[DFT-HSE06] CuCdAlS3(010) slab (Cm, no. 8), 7.6 Å thick film: average nearest-neighbour interatomic distance = 2.269 Å, slab thickness between the outermost nuclei = 6.364 Å, shortest interatomic distance = 2.171 Å
[DFT-r2SCAN] Ca3Ag2Zn(110) slab (P4/mmm, no. 123), 5.1 Å thick film: average nearest-neighbour interatomic distance = 2.987 Å, slab thickness between the outermost nuclei = 2.928 Å, shortest interatomic distance = 2.977 Å
[DFT-PBEsol] Nb3Au2, film with its surfaces parallel to the (110) planes, ≈10 Å thick, Nb → Ti substitution at the outermost Nb sites: average nearest-neighbour interatomic distance = 2.695 Å, vertical height h between the lowest and highest atoms = 7.146 Å, distance from a substituent to the closest unsubstituted atom of the slab = 2.673 Å
[DFT-PBEsol] Ti4Co3Pd(11-20) slab (R-3m, no. 166), 6.3 Å thick film: average nearest-neighbour interatomic distance = 2.445 Å, slab thickness between the outermost nuclei = 4.386 Å, shortest interatomic distance = 2.349 Å